Q: What does r2SCAN meta-GGA give for BrCa₂Sb [R3̄m]?
A: The ε_inf is 5.97.

Q: What does DFT (PBEsol) give for KTaF6 [Fm-3m]?
A: The ε_inf is 1.73, the lowest optical phonon frequency ω_opt(Γ) is 21 cm⁻¹ and the ω_max(Γ) with LO–TO splitting is 683 cm⁻¹.